First-principles data

Calculations on TiTa2VC2 (Pm) with DFT (r2SCAN) yield a mean distance from Ta to its 3 nearest neighbours of 2.161 Å.